{"compound": "α-cristobalite SiO2(101) with 4.9 single silanols per nm²", "system": "surface O atom (bonded to Si, and to Zr of the adsorbate; 0.4 Å below the adsorbate-free surface's top heavy atom) beside the adsorbed product of the step Zr-O-H* + HfCl4 → Zr-O-HfCl3* + HCl (earlier: ZrCl4 binds at O-H and loses Cl as HCl, then H2O replaces the grafted group's Cl with OH, releasing HCl (three times)), coverage 0.61 per nm²", "method": "r²SCAN on r²SCAN+rVV10 geometries", "remark": "the product may have lower forms", "ground-state Bader charge of O [e]": -1.44, "Bader charge of O with the core hole (hole charge included) [e]": -0.83}
{"compound": "monoclinic zirconia", "system": "Oᵢ center, charge state -2", "method": "DFT-r2SCAN", "Bader charge of one O atom 2.7 Å from the defect center [e]": -1.30, "avg. Bader charge (2 O sites, 3.0 Å from defect center) [e]": -1.37, "Bader charge of one O atom 3.1 Å from the defect center [e]": -1.36, "Bader charge of one Zr atom 3.2 Å from the defect center [e]": 2.66, "avg. Bader charge (2 Zr sites, 3.3 Å from defect center) [e]": 2.64, "Bader charge of one O atom 4.2 Å from the defect center [e]": -1.36}
{"compound": "bare Ru(0001) surface", "system": "O atom (bonded to C, and to 2 Ru of the surface) of intact adsorbed benzaldehyde, surface concentration Γ = 0.99 nm⁻²", "method": "r²SCAN on r²SCAN+rVV10 geometries", "ground-state Bader charge of O [e]": -1.07, "Bader charge of O with the core hole (hole charge included) [e]": -0.72, "ΔN_Bader of the adsorbate (core-hole state minus ground state, overestimates charge transfer)": 0.74}
{"compound": "Ir(111), with a quarter layer of O in fcc hollows (2×2)", "system": "surface O atom (bonded to H, and to Si of the adsorbate; 2.0 Å above the adsorbate-free surface's top heavy atom) beside reacted SiH2Cl2 (split into ClHSi (on Ir and O), OH (with O from the slab, with no bond to the surface) and Cl (on Ir)), coverage 0.98 per nm²", "method": "r²SCAN on r²SCAN+rVV10 geometries", "remark": "other products may be lower", "ground-state Bader charge of O [e]": -1.47, "Bader charge of O with the core hole (hole charge included) [e]": -1.06}